Simulation summary

[MACE-MPA-0 (machine-learned potential)] ZrSiO4 (F-43m): polycrystalline longitudinal elastic wave velocity v_l = 7.560 km s⁻¹, aggregate shear-wave velocity V_S = 2.716 km s⁻¹, Debye temperature (elastic) = 317.9 K; vs measured: ZrSiO4 (zircon, I41/amd): Debye temperature 725 K (from elastic constants); ZrSiO4 (zircon, metamict): longitudinal speed of sound 8.308 km/s (single crystal, 298 K, metamict (radiation-damaged), Hill average from single-crystal elastic constants, ultrasonic pulse), transverse speed of sound 4.479 km/s (single crystal, 298 K, metamict (radiation-damaged), Hill average from single-crystal elastic constants, ultrasonic pulse)
[PBE] Nb4C3N (Pm-3m, #221): polycrystalline longitudinal elastic wave velocity v_l = 8.483 km s⁻¹, aggregate shear-wave velocity V_S = 4.997 km s⁻¹, Debye temperature (elastic) = 738.1 K